DFT results

Crystal & Space group & System & Method & Remark & Strain energy [meV/atom] & ⟨σ$_{∥}$⟩ (tension positive) [GPa] \\
\hline
AgSnGaF6 & P3 & +3% biaxial strain in the (0001) plane, other dimensions held & PBEsol+D3(BJ) & doubtful: this method may have relaxed the cell to another structure than the given one & 9.478 & 3.283 \\